DFT results

Task: estimate the PW6B95-D3(BJ)//ωB97X-D3(BJ) result for the gas-phase reaction HfCp2Cl2 + HOSiH2OSiH2OH → Hf(OSiH2OSiH2OH)CpCl2 + CpH (path: direct proton transfer from the second OH; second reactant: a molecular model of a pair of neighbouring silanols; surface modeled: silica) (remark: not checked against measurements; part of the path wasn't followed, so the barrier may be higher; a far lower saddle may exist).
Answer: singlet TS enthalpy at 298 K with respect to the isolated reactants (step 1 of 2) 34.1 kJ/mol

Q: What does HSE give for a complex of a Ga vacancy and added H near the a-Al2O3/a-InGa3Zn2O8 heterointerface (2.2 Å into the amorphous InGa3Zn2O8 from interface 1) (remark: one site in one model; the defect moves or rebonds away from this site; not checked against measurements)?
A: The binding energy Eb referenced to an isolated H atom, positive for a bound state, with the defect charge unchanged at -2 is 4.87 eV and the energy released on binding a free H atom, with the Fermi level at the conduction-band minimum of amorphous InGa3Zn2O8 is 3.49 eV.

Task: estimate the r²SCAN result for a Ga atom (bonded to 4 O; 3.24 Å from the defect) at an O vacancy holding two H (charge 0; as two H on metals; the missing O was bonded to 2 In and 1 Ga; nearest metals Ga at 1.8 Å, In at 2.3 Å, In at 2.4 Å, Ga at 3.2 Å and Ga at 3.4 Å) in a-InGaZnO4 (low density, 5.24 g/cc) (remark: not checked against measurements; a learned potential made the glass; with the core hole its sign may differ).
Answer: initial-state ΔBE(Ga 1s) vs. the Ga mean in the defect-free film -0.52 eV and initial-state Ga 1s core-level binding energy shift relative to the same atom in the defect-free structure 0.11 eV

Q: What does r²SCAN+rVV10 give for a polar o-phase (Pca21) HfO2 (001) film with 6 layers of metal ions and vacuum on both sides (polar axis c, with 2 NH3 taken up on each face per 26 Å² cell, faces named by its polarization as cut) (remark: not checked against measurements; the lowest empty level may be a vacuum state; the film left that phase as it relaxed, and what it became depends on the search; sensitive to the arrangement of H; the k-mesh can miss a band edge)?
A: The χ (P⁺ surface) is 0.48 eV, the electron affinity (EA) on the face with negative polarisation charge is 0.47 eV and the calculated energy gap (counting any surface states) is 3.86 eV.

Task: estimate the HSE result for an O atom (bonded to 2 Si at 1.67 to 1.68 Å with an angle of 142°; 2.9 Å from the defect's centre; 2.0 Å into the Si from the interface) at a regular Si-Si bond with added 2 H (charge 0; 1.3 Å into the Si from the interface) in a stack of SiO2 on Si(001) (model 2) (remark: one small model of the interface; atoms move off their sites; the named bond stays whole, and another breaks).
Answer: ground-state intrinsic atomic orbital charge q_IAO of O -0.88 e

Q: What does transition-state theory on rev-vdW-DF2//r²SCAN+rVV10 give for tricarbonyl(2,3-dimethylbutadiene)ruthenium adsorbed on Si(100)-(2×1), with one H on each dimer atom (1.18 nm² cell, gas at 10 Pa) (remark: not checked against measurements)?
A: The log10 of the equilibrium site occupancy (fraction of sites) by the intact molecule at 250 °C, neglecting reactions is -9.8.

Task: estimate the scalar-relativistic r²SCAN result for the isolated neutral S–Xe diatomic system (lowest electronic state found, relative to the separate atoms) (remark: not checked against measurements).
Answer: pair potential V(r) at r = 0.6 Å 929.5 eV, pair potential V(r) at r = 0.7 Å 562.1 eV, pair potential V(r) at r = 0.8 Å 357.5 eV, pair potential V(r) at r = 0.9 Å 240.2 eV, pair potential V(r) at r = 1 Å 165.3 eV and pair potential V(r) at r = 1.1 Å 114.1 eV

Q: What does HSE give for Si-site Y in 4H-silicon carbide (in its lowest form at each charge) (remark: not checked against measurements)?
A: The P_min (q = 0), lowest principal value of the elastic dipole tensor Pij (P > 0 for expansion) is 15.2 eV, the intermediate eigenvalue of the elastic dipole tensor in charge state 0 (positive for lattice expansion) is 21.6 eV and the elastic dipole tensor, max. principal value (q = 0, > 0 for expansion) is 23.6 eV.

Q: What does r²SCAN with HSE06 band edges + a hydrogenic model with r²SCAN's band mass give for interstitial Na in zinc-blende ZnSe (in the growth that favours it most, with chemical potentials relative to the elements of -1.11 eV for Na) (remark: a lower state may be missing; not checked against measurements)?
A: The formation energy (charge 0, Fermi level at VBM) is 2.09 eV.

Task: estimate the r²SCAN result for Co substituting for Ru at the Σ3 (111)[1-10] symmetric tilt grain boundary in CsCl-type RuAl (1.62 solute atoms per nm²) (remark: not checked against measurements).
Answer: E_seg at the most stable site vs. the same site type in bulk RuAl (negative if bound) -0.15 eV

Task: estimate the PBE0-D3(BJ)//ωB97X-D3(BJ) result for the gas-phase dissociation MoMe2 → MoMe + CH3 (remark: not checked against measurements).
Answer: D_0 2.28 eV

Task: estimate the transition-state theory on rev-vdW-DF2//r²SCAN+rVV10 result for the etch step (*O)Si(OH)3 + H2O(g) → *OH + Si(OH)4(g) (H2O breaking the last Si-O back bond, with a neighbouring group of the surface as the proton's relay; once the site has reacted with 2 H2O) on OH-terminated SiO2(101) (α-cristobalite, single silanols, 4.9 OH nm⁻²) (1.63 nm² cell) (remark: r2SCAN+rVV10 missed its lab check on barriers).
Answer: log10 of the reaction rate per free site in s⁻¹ from the gas phase at 1 Torr and 25 °C -12.4, log10 of the reaction rate per free site in s⁻¹ from the gas phase at 1 Torr and 250 °C -6.8, log10 of the reaction rate per free site in s⁻¹ from the gas phase at 1 Torr and 600 °C -3.7, log₁₀ of the surface reaction rate constant k (s⁻¹) from the adsorbed state at 25 °C -12.2, log₁₀ of the surface reaction rate constant k (s⁻¹) from the adsorbed state at 250 °C -1.9 and log₁₀ of the surface reaction rate constant k (s⁻¹) from the adsorbed state at 600 °C 3.5